DFT results

The reaction O-H* + Y(MeCp)3 → O-Y(MeCp)2* + MeCpH (Y(MeCp)3 = tris(methylcyclopentadienyl)yttrium) on amorphous HfO2 with 6.7 OH per nm² (1.19 nm² cell) was studied in r2SCAN+rVV10 (remark: not checked against measurements; one patch of a glass that a learned potential made), where its overall energy change of reaction from isolated reactants to isolated products equals -1.79 eV.
The reaction [C3H4F3S]* + MoCl5 → Cl* + [C3H4F3S]MoCl4 at a full inhibitor layer of CF3C2H4SH (bound by CF3C2H4SH → C3H4SF3* + ½ H2; 5.6 per nm²), less one molecule per cell, on bare TiN(100) surface (10 Pa gas pressure, 1.78 nm² cell) was studied in transition-state theory on rev-vdW-DF2//r2SCAN+rVV10 (remark: not checked against measurements; from a constrained structure, not a true saddle; the top may be a constrained point on the way into the layer; with estimated vibrations), where its log10 of the reactive sticking coefficient at 400 °C equals -14.9.
The reaction Mo(MeCp)(CO)2(NO) → Mo(MeCp)(CO)(NO)* + CO (Mo(MeCp)(CO)2(NO) = dicarbonyl(methylcyclopentadienyl)(nitrosyl)molybdenum) at a full inhibitor layer of (dimethylamino)trimethylsilane (bound by SiMe3(NMe2) + H* → SiC3H9* + C2H7N; 2.8 per nm²), less one molecule per cell, on a-SiO2 with an OH site density of 4.1 sites/nm² (1.45 nm² supercell) was studied in HSE06-D3(BJ)//r2SCAN+rVV10 (remark: not checked against measurements; an unconfirmed saddle; one patch of a glass that a learned potential made; the slab has a lower form), where its transition-state level, with the zero of energy at the separated reactants equals 1.08 eV, its reaction barrier from the adsorbed state equals 1.88 eV and its change in transition-state energy on inhibition, inhibited minus uninhibited, most favourable site on each surface equals 0.29 eV.